{"compound": "Pnnm RuSb2(010) on Fm-3m CaF2(111)", "method": "r2SCAN+rVV10 with HSE06 band edges", "VBO (RuSb2 − CaF2) [eV]": 4.33, "CBO (RuSb2 − CaF2) [eV]": -4.64}
{"compound": "NiFe2O4 (100) [spinel (110)] on Ge (110)", "method": "r2SCAN+rVV10 with HSE06 band edges", "VBO (NiFe2O4 − Ge) [eV]": -1.68, "CBO (NiFe2O4 − Ge) [eV]": 0.158}